Rb4Co2S5 [P-1] by r2SCAN+rVV10 -> nearest-neighbour bond length d(Co–S) 2.16 Å, nearest-neighbour bond length d(Rb–S) 3.14 Å
CaCo2Zn9 [I41/amd] by r2SCAN -> nearest-neighbour bond length d(Co–Zn) 2.47 Å, nearest-neighbour bond length d(Ca–Zn) 3.26 Å
FeRu2Al3 [P4/mmm] by r2SCAN -> nearest-neighbour bond length d(Ru–Al) 2.52 Å, nearest-neighbour bond length d(Fe–Al) 2.59 Å
Ge2PoO6 [P-31m] by r2SCAN -> nearest-neighbour bond length d(Ge–O) 1.89 Å, nearest-neighbour bond length d(Po–O) 2.27 Å
Sr2Pb2Cu2RuO8Cl [P4/mmm] by r2SCAN+U -> nearest-neighbour bond length d(Ru–O) 1.93 Å, nearest-neighbour bond length d(Cu–O) 1.94 Å, nearest-neighbour bond length d(Pb–O) 2.44 Å, nearest-neighbour bond length d(Sr–O) 2.76 Å, nearest-neighbour bond length d(Pb–Cl) 3.35 Å
Cu3Co3Te8 [R-3m] by r2SCAN -> nearest-neighbour bond length d(Cu–Te) 2.54 Å, nearest-neighbour bond length d(Co–Te) 2.55 Å
Ca10V3O12(PO4)3F2 [P-6] by r2SCAN -> nearest-neighbour bond length d(P–O) 1.53 Å, nearest-neighbour bond length d(V–O) 1.69 Å, nearest-neighbour bond length d(Ca–F) 2.30 Å, nearest-neighbour bond length d(Ca–O) 2.31 Å
Sc2Co3Rh [P63/mmc] by r2SCAN -> shortest Co–Co distance 2.35 Å, nearest-neighbour bond length d(Co–Rh) 2.58 Å, nearest-neighbour bond length d(Sc–Rh) 2.85 Å
Sr4Pd4Sn3 [C2/c] by r2SCAN -> nearest-neighbour bond length d(Pd–Sn) 2.66 Å, nearest-neighbour bond length d(Sr–Pd) 3.09 Å
TlAg5F6 [C2/m] by r2SCAN -> nearest-neighbour bond length d(Ag–F) 2.41 Å, nearest-neighbour bond length d(Tl–F) 2.61 Å
Mg2AgGa3 [Fmmm] by r2SCAN -> shortest Ga–Ga distance 2.52 Å, nearest-neighbour bond length d(Ag–Ga) 2.58 Å, nearest-neighbour bond length d(Mg–Ga) 2.99 Å, nearest-neighbour bond length d(Mg–Ag) 3.01 Å
C12H8N2O4S3 [P21212] by r2SCAN+rVV10 -> nearest-neighbour bond length d(C–H) 1.08 Å, nearest-neighbour bond length d(O–N) 1.23 Å, shortest C–C distance 1.38 Å, nearest-neighbour bond length d(C–S) 1.78 Å, shortest S–S distance 2.07 Å